First-principles data

crystal & space group & method & G [GPa] & elastic modulus [GPa] \\
\hline
Hf5Al2C3 & R-3m & r²SCAN & 124 & 293 \\
Ru$_{8}$BeGa$_{23}$ & C2/m & r²SCAN & 60 & 154 \\
Ni2GeSi & Pmn21 & LDA & 81 & 211 \\
ErMo15C8 & P1 & r²SCAN & 142 & 364 \\